{"compound": "MoCu7Au8", "space_group": "I4/mmm", "system": "middle pair", "method": "r²SCAN", "unit cell dimension a [Å]": 9.089, "unit-cell parameter c [Å]": 11.53, "shortest Mo–Mo distance [Å]": 2.314}
{"compound": "8H-zinc sulfide", "space_group": "P63mc", "system": "substitutional ruthenium on the zinc site (site 2 of 4), 1 in 24", "method": "r²SCAN", "unit cell dimension a [Å]": 3.806, "unit-cell parameter c [Å]": 24.97, "avg. dopant–NN distance (4 neighbors) [Å]": 2.339, "ΔV_atom/V_atom [%]": 0.066}
{"compound": "RaMn2O3", "space_group": "C2/m", "system": "Cr substituting for Mn, 1 in 12", "method": "r²SCAN", "unit cell dimension a [Å]": 5.674, "b-axis length [Å]": 10.88, "unit-cell parameter c [Å]": 3.692, "avg. dopant–NN distance (5 neighbors) [Å]": 2.100, "ΔV_atom/V_atom [%]": -0.259}
{"compound": "Sn2Sc2Mg", "space_group": "P4/mbm", "method": "r²SCAN", "unit cell dimension a [Å]": 7.445, "unit-cell parameter c [Å]": 4.204}
{"compound": "Y4As3Sb", "space_group": "Cmmm", "system": "substitutional sulfur on the arsenic site (site 1 of 2), 1 in 12", "method": "r²SCAN", "unit cell dimension a [Å]": 8.360, "b-axis length [Å]": 11.82, "unit-cell parameter c [Å]": 4.172, "avg. dopant–NN distance (6 neighbors) [Å]": 2.899, "ΔV_atom/V_atom [%]": -0.848}
{"compound": "Sr2Ta2O7", "space_group": "Cmcm", "system": "Sc substituting for Sr (6-fold site), 25% Sc", "method": "r²SCAN", "unit cell dimension a [Å]": 3.945, "b-axis length [Å]": 26.78, "unit-cell parameter c [Å]": 5.594, "avg. dopant–NN distance (6 neighbors) [Å]": 2.286, "ΔV_atom/V_atom [%]": -4.114}
{"compound": "YMn8Fe4", "space_group": "Immm", "system": "Zn substituting for Mn (14-fold site), 1 in 16", "method": "GGA-PBEsol", "remark": "doubtful", "unit cell dimension a [Å]": 4.605, "b-axis length [Å]": 8.198, "unit-cell parameter c [Å]": 8.160, "mean nearest-neighbor distance d_NN of the dopant site [Å]": 2.440, "ΔV_atom/V_atom [%]": 1.279}
{"compound": "AlB4N5", "space_group": "Imm2", "method": "HSE", "unit cell dimension a [Å]": 2.644, "b-axis length [Å]": 13.35, "unit-cell parameter c [Å]": 3.754}
{"compound": "YLa2Mg", "space_group": "P4mm", "system": "substitutional hafnium on the yttrium site, 1 in 8", "method": "r²SCAN", "unit cell dimension a [Å]": 3.738, "unit-cell parameter c [Å]": 9.208, "avg. dopant–NN distance (12 neighbors) [Å]": 3.446, "ΔV_atom/V_atom [%]": -1.922}
{"compound": "Ag4NiSc5", "system": "(110) slab, about 9 Å thick (on the ordered crystal's own axes)", "method": "GGA-PBEsol", "unit cell dimension a [Å]": 4.632, "b-axis length [Å]": 17.26, "average nearest-neighbour interatomic distance [Å]": 2.735, "vertical height h between the lowest and highest atoms [Å]": 7.335}
{"compound": "Pt9NbSc2", "space_group": "P4/mmm", "method": "r²SCAN", "unit cell dimension a [Å]": 3.977, "unit-cell parameter c [Å]": 11.94}
{"compound": "Ni2PtCo3Fe4", "space_group": "P4mm", "method": "GGA-PBEsol", "unit cell dimension a [Å]": 2.836, "unit-cell parameter c [Å]": 14.15, "density ρ [g/cm³]": 10.40, "average nearest-neighbour interatomic distance [Å]": 2.419, "separation of the closest pair of atoms [Å]": 2.362}